DFT results

Q: What does PBEsol on HSE06 geometries give for Hf-site Si adjacent to N in an interstitial position in monoclinic hafnium oxide (charge +2, spin 1/2, about C1 symmetry, nucleus: O with 1 N at 1.30 Å and 2 Hf at 2.18 to 2.41 Å, 1.3 Å from the atom with the most spin)?
A: The isotropic hyperfine parameter a for ¹⁷O is -9.12 MHz, the anisotropic ¹⁷O hyperfine coupling constant b (A∥ = a + 2b) is -35.8 MHz, the oxygen-17 quadrupole coupling constant (QCC) is -11.7 MHz and the Voronoi atomic spin population ρ is 0.211 electrons.